{"formula": "[Ti(C₂O₄)₂(H₂O)₃] species in an aqueous medium", "case": "pentagonal bipyramidal, singlet, ligand bound by 4 carboxyl O; ligand, in any protonation state: oxalate", "xc": "ωB97M-V/SMD//B3LYP-D4 with no outer waters", "lowest Ti–O(carboxyl) Wiberg bond index": 0.51, "largest Wiberg bond index between Ti and a carboxyl O of the ligand": 0.74, "minimum titanium–water Wiberg bond index": 0.36, "highest WBI among the Ti–H2O bonds": 0.40}